DFT results

At the PBEsol level, Fe_{i} in cubic BAs [F-43m] (net charge: +1, number of unpaired electrons: 3) (remark: its small supercell probably lowers the symmetry; rough, as its electronic state depends on the k-points; sensitive to a small gap between the defect's levels) shows an on-site force constant of Fe (softest direction) of 8.3 eV/Å², an on-site force constant of Fe (intermediate direction) of 9.1 eV/Å² and an on-site force constant of Fe (stiffest direction) of 13.6 eV/Å².